Relaxed structures from a DFT study of Hf on Zr's site next to Nb on Zr's site in ZrO2 (P21/c)

They can include metastable forms, forms that only their symmetry keeps from distorting, and reference structures, such as a clean host or a free molecule. Many lattices were held, and may come from another functional. Learned potentials proposed many of the starting structures, and made any amorphous part.

A supercell with the defect (1 Hf, 1 Nb, 96 O and 46 Zr atoms, charge -1, net moment 2 μB), relaxed in HSE06:
144
Lattice="-4.2917 -10.4497 -5.2508 4.2917 -10.4497 5.2508 -11.1685 5.2249 5.2802" pbc="T T T"
Zr -3.384 -10.228 -3.721
O -4.95 -9.107 -2.743
O -4.499 -11.793 -2.495
O -4.495 -6.571 -2.505
O -2.612 -14.775 -1.831
O -2.619 -9.557 -1.832
O -7.769 -9.547 -1.822
O -2.621 -4.335 -1.828
Zr -6.069 -10.678 -1.511
Zr -6.058 -5.449 -1.516
Zr -3.812 -13.285 -1.096
Zr -8.968 -8.055 -1.082
Zr -3.816 -8.06 -1.095
O -2.103 -17.387 -0.785
O -7.266 -12.164 -0.777
O -2.106 -12.164 -0.787
O -12.415 -6.933 -0.768
O -7.261 -6.935 -0.775
O -2.1 -6.946 -0.798
O -0.229 -19.63 -0.116
O -5.373 -14.407 -0.118
O -0.231 -14.409 -0.119
O -10.536 -9.174 -0.109
O -5.378 -9.185 -0.114
O -0.225 -9.179 -0.126
O -10.53 -3.956 -0.105
O -5.38 -3.956 -0.114
O -0.227 -3.949 -0.132
O -4.927 -11.722 0.134
O -10.079 -6.496 0.148
O -4.922 -6.494 0.108
O -3.047 -13.96 0.799
O -8.201 -8.742 0.807
O -3.048 -8.732 0.796
O -13.355 -3.517 0.819
O -8.193 -3.517 0.802
O -3.045 -3.506 0.794
Zr -1.337 -18.066 1.103
Zr -6.495 -12.842 1.109
Zr -1.333 -12.843 1.105
Zr -11.643 -7.615 1.125
Zr -6.487 -7.608 1.124
Zr -1.334 -7.611 1.1
Zr -11.641 -2.394 1.126
Zr -6.49 -2.386 1.122
Zr -1.341 -2.395 1.103
Zr -4.245 -15.453 1.535
Zr 0.908 -15.453 1.523
Zr -9.399 -10.229 1.543
Zr -4.246 -10.225 1.539
Zr 0.912 -10.219 1.525
Zr -4.254 -5.01 1.543
Zr 0.919 -5.006 1.522
Zr -4.248 0.222 1.538
Zr -9.381 -5.008 1.568
O -2.536 -16.574 1.843
O -2.538 -11.347 1.839
O -2.513 -6.108 1.825
O -2.536 -0.896 1.842
O -7.689 -11.357 1.853
O -12.848 -6.129 1.865
O -7.684 -6.143 1.862
O -7.693 -0.899 1.857
O -5.809 -14.333 2.514
O -0.658 -14.333 2.509
O -10.965 -9.11 2.518
O -5.825 -9.115 2.519
O -0.66 -9.104 2.504
O -10.972 -3.888 2.522
O -5.795 -3.852 2.512
O -0.646 -3.88 2.502
O -5.809 1.35 2.515
O -5.271 -6.584 2.703
O -5.357 -17.013 2.767
O -10.514 -11.806 2.766
O -5.355 -11.795 2.765
O -0.211 -11.794 2.758
O -10.516 -6.569 2.775
O -0.195 -6.568 2.756
O -10.508 -1.347 2.772
O -5.358 -1.33 2.772
O -8.635 -14.774 3.431
O -3.476 -14.775 3.425
O -8.644 -9.58 3.443
O 1.668 -9.552 3.427
O -3.484 -9.548 3.425
O -8.636 -4.313 3.438
O -3.461 -4.322 3.417
O -8.632 0.907 3.433
Zr -6.926 -15.894 3.744
Zr -12.07 -10.671 3.749
Zr -6.923 -10.674 3.745
Zr -1.778 -10.667 3.734
Nb -6.877 -5.441 3.713
Zr -1.769 -5.447 3.728
Zr -6.924 -0.221 3.749
Zr -12.074 -5.449 3.755
Zr -12.072 -0.223 3.751
Zr -9.832 -13.286 4.175
Zr -4.675 -13.287 4.167
Zr 0.478 -13.287 4.159
Zr 0.477 -8.057 4.157
Zr -9.802 -8.048 4.185
Zr -4.7 -8.033 4.154
Zr -4.697 -2.862 4.171
Zr -9.81 -2.848 4.171
Zr -9.835 2.395 4.165
O -8.117 -12.175 4.482
O -2.969 -12.16 4.473
O 2.185 -12.164 4.463
O -8.133 -6.977 4.501
O -2.954 -6.943 4.463
O -8.114 -1.706 4.498
O -6.242 -9.183 5.143
O -1.086 -9.182 5.135
O -6.254 -3.903 5.206
O -10.937 -11.722 5.401
O -5.787 -11.721 5.395
O -0.635 -11.719 5.389
O -10.949 -6.491 5.41
O -5.747 -6.504 5.385
O -0.631 -6.495 5.387
O -10.945 -1.258 5.405
O -5.791 -1.263 5.401
O -10.943 3.957 5.402
O -3.889 -3.535 6.047
O -9.067 -8.744 6.084
O -3.906 -8.738 6.053
O 1.243 -8.733 6.052
O -9.068 -3.492 6.087
O -9.063 1.716 6.061
Zr -7.364 -7.589 6.345
Zr -2.209 -7.612 6.361
Hf -7.341 -2.401 6.368
Zr -5.109 -10.217 6.791
Zr -5.123 -5 6.783
O -8.549 -11.351 7.109
O -8.564 -6.12 7.127
O -3.398 -6.123 7.101
O -8.544 -0.897 7.112
O -6.672 -9.103 7.771
O -6.688 -3.876 7.791
O -6.222 -6.557 8.018
Zr -7.788 -5.445 9.006
